First-principles data

With harmonic transition-state theory on RPBE//rev-vdW-DF2, we obtain for the dissociation of adsorbed (CH3)2NNH2 into adsorbed N(CH3)2 and adsorbed NH2 on Ru(0001) bearing 1.9 1,3-cyclohexadiene molecules per nm² (1.59 nm² cell, chd: 1,3-cyclohexadiene) (remark: any barrier to entering the layer is left out; may be too fast, as any rise to the separated fragments isn't counted) a log10 of the reactive sticking probability at 300 °C, assuming no blocking by the layer of -9.1. With harmonic transition-state theory on RPBE//rev-vdW-DF2, we obtain for Mo(N(CH3)2)4* → Mo(CH3NCH2)(N(CH3)2)3* + H* on Al-precovered Mo(321) (5.4 Al/nm²) (1.67 nm² cell) (remark: may be too fast, as any rise to the separated fragments isn't counted) a log10 of the reaction probability per gas-surface collision at 300 °C of -14.8. Calculations on the reaction Rh(acac)(cod)* → Rh(cyclo[CCH2CH2CHCHCH2CH2CH])(acac)* + H* on Rh(211) precovered with 7.9 NH per nm² (1.78 nm² cell, acac: acetylacetonate, cod: 1,5-cyclooctadiene) with harmonic transition-state theory on RPBE//rev-vdW-DF2 (remark: the surface itself rearranges; the layer rearranges into a higher form than its reference, and a lower one may exist; any barrier to entering the layer is left out; may be too fast, as any rise to the separated fragments isn't counted) yield a log10 of the reactive sticking probability at 300 °C, assuming no blocking by the layer of -27.1. Calculations on the dissociation step *SiH(CH3)3 → *SiH(CH3)2 + *CH3 on Si/Ir(111) with 7.8 Si atoms per nm² already on the surface (1.03 nm² cell) with harmonic transition-state theory on RPBE//rev-vdW-DF2 (remark: may be too fast, as any rise to the separated fragments isn't counted) yield a log10 of the reaction probability per gas-surface collision at 300 °C of -18.0.